1. RhInCs2Te2Se2 (R-3m, No. 166), temperature: 300, doping: 20: a constant relaxation time in r2SCAN with spin-orbit coupling Seebeck coefficient with 10²⁰ electrons per cm³ at 300 K from the bands alone -176 μV/K, Seebeck coefficient with 10²⁰ holes per cm³ at 300 K from the bands alone 101 μV/K
2. BaSb2Te4 (P63mc, No. 186), temperature: 300, doping: 20: a constant relaxation time in r2SCAN with spin-orbit coupling Seebeck coefficient with 10²⁰ electrons per cm³ at 300 K from the bands alone -42 μV/K, Seebeck coefficient with 10²⁰ holes per cm³ at 300 K from the bands alone 111 μV/K
3. HfAl4C4 (P-3m1), temperature: 300, bands: hse06, doping: 20: Boltzmann transport at a constant relaxation time (r2SCAN's bands fitted to HSE06's, with spin-orbit coupling) Seebeck coefficient with 10²⁰ electrons per cm³ at 300 K from the bands alone -150 μV/K, conductivity mass with 10²⁰ electrons per cm³ at 300 K 0.38 mₑ, complexity factor with 10²⁰ electrons per cm³ at 300 K 6.5, peak power factor with electrons at 300 K for 10 fs 17.4 μW/(cm K²), peak power factor with electrons at 300 K for 10 fs along the best axis 26.2 μW/(cm K²), ratio of the best axis's peak power factor with electrons at 300 K to the worst axis's at that doping 43.4
4. Zr2KN3 (P-3m1, No. 164), temperature: 300, doping: 20: a constant relaxation time in r2SCAN with spin-orbit coupling Seebeck coefficient with 10²⁰ electrons per cm³ at 300 K from the bands alone -186 μV/K, Seebeck coefficient with 10²⁰ holes per cm³ at 300 K from the bands alone 236 μV/K
5. Ba3BiO5 (C2), temperature: 300, doping: 20: a constant relaxation time in r2SCAN with spin-orbit coupling Seebeck coefficient with 10²⁰ electrons per cm³ at 300 K from the bands alone -61 μV/K, Seebeck coefficient with 10²⁰ holes per cm³ at 300 K from the bands alone 152 μV/K
6. Pr2SeS2 (Pnma, No. 62), temperature: 300, doping: 20: a constant relaxation time in r2SCAN Seebeck coefficient with 10²⁰ electrons per cm³ at 300 K from the bands alone -66 μV/K, Seebeck coefficient with 10²⁰ holes per cm³ at 300 K from the bands alone 144 μV/K